Computed values

Compound & Case & Functional & Remark & W 4f7/2 core-level binding energy (CLBE, Fermi-level reference, aligned to one measured peak) [eV] & ΔBE(W 4f7/2) vs. the substrate peak [eV] & Initial-state W 4f7/2 chemical shift referenced to the substrate signal [eV] & Final-state (screening) contribution to the W 4f7/2 binding energy shift from the substrate line [eV] \\
\hline
clean W(110) surface & surface W atom (bonded to 10 W, and to C and W of the adsorbate; level with the adsorbate-free surface's top heavy atom) beside the adsorbed product of the step W(CO)5* → W(CO)4* + CO* (earlier: W(CO)6 dissociates at its bond to CO), areal coverage of 0.88 per square nanometer & r2SCAN ΔSCF on r2SCAN+rVV10 geometries & its lab check passed, but had no case like this; the product may have lower forms & 31.04 & -0.36 & -0.32 & -0.04 \\